Crystal, Symmetry, Functional, Result
Sn3Pd4LaSr2, P-4m2, DFT (r2SCAN), average Bader charge of Sr 1.41 e; average Bader charge of La 1.34 e; average Bader charge of Pd -0.97 e; average Bader charge of Sn -0.09 e
Tl4PoO, P21/m, r²SCAN+rVV10, average Bader volume of Tl 31.7 Å3; average Bader volume of Po 43.0 Å3; average Bader volume of O 14.9 Å3
GaZnMg, C2/m, DFT (r2SCAN), DOS at the Fermi level 0.27 per eV per atom
SnTeSe3, P63mc, r²SCAN+rVV10, dip position in the reflection spectrum 510 nm; reflectance at the dip minimum 54 %
Co7Ge, Pmm2, DFT (r2SCAN), formation enthalpy 0.03 eV/atom
La2Co2SnSi, P4mm, DFT (r2SCAN), Re(ε) at 633 nm 5.3; dielectric loss factor ε″ at 633 nm wavelength 14
double perovskite NbLuBa2O6, -, DFT (r2SCAN), average Bader charge of Ba 1.59 e; average Bader charge of Lu 2.18 e; average Bader charge of Nb 2.86 e; average Bader charge of O -1.37 e
NdP, Fm-3m, DFT (r2SCAN), absorption cross section per unit volume of a small sphere in water from 400 to 700 nm 12 μm²/μm³; absorption cross section per unit volume of a small sphere in water from 700 to 1350 nm 5.7 μm²/μm³
Sn4Te2SeS, P2/m, r²SCAN+rVV10, bulk modulus 52 GPa
scheelite-type TcNaO4, -, DFT (r2SCAN), bulk modulus 32 GPa
Pd5CrSe, P4/mmm, DFT (r2SCAN), shortest Pd–Se distance 2.55 Å; shortest Cr–Pd distance 2.77 Å; Pd–Pd nearest-neighbor distance 2.77 Å
Hg3USe2F6, C2/m, r²SCAN+rVV10, shortest U–F distance 2.08 Å; shortest Hg–Se distance 2.49 Å
VPd5Pt4, C2/m, DFT (r2SCAN), worst-axis resistivity scaling figure of merit ρ0 × λ 19.9 ×10⁻¹⁶ Ω m²
NbTiTe4, C2/m, r²SCAN+rVV10, occupation n_5p per Te atom 4.3; occupied Te 5p band center relative to the Fermi level -3.06 eV
GaBiO3, R-3, r²SCAN+rVV10 shifted to the HSE06 gap, index of refraction at 589 nm for light polarized perpendicular to the c-axis 2.22; c-axis refractive index at 589 nm 2.11
Ru2SmB2, Fddd, DFT (r2SCAN), Sm 5d projected DOS at the Fermi level (states/eV per Sm atom) 0.24; Ru 4d projected DOS at the Fermi level (states/eV per Ru atom) 0.51; B 2p projected DOS at the Fermi level (states/eV per B atom) 0.14